Computed values

Compound & Case & Theory & Result \\
\hline
the third intermediate in the aqueous cleavage of the B-N bond of B(NH2)2-NHB(NH2)2 (a cluster model of boron nitride) by water (helped by H3PO4) & 3 further explicit waters, etchant at 1 mol/L, associative path; at this point: adduct & ωB97M-V/SMD//B3LYP-D4 & Wiberg bond index of the B–N bond to the leaving group 0.69; IAO charge on the central B atom 0.83 e; IAO charge q(N) of the leaving atom -0.72 e; Wiberg bond order of the new B–O bond 0.93 \\
fourth transition state in the aqueous cleavage of the B-N bond of B(NH2)2-NHB(NH2)2 (a cluster model of boron nitride) by HF & 3 further explicit waters, etchant at 1 mol/L, associative path; at this point: B-N breaks & ωB97M-V/SMD//B3LYP-D4 & Wiberg bond index of the B–N bond to the leaving group 0.24; IAO charge on the central B atom 0.88 e; IAO charge q(N) of the leaving atom -0.79 e \\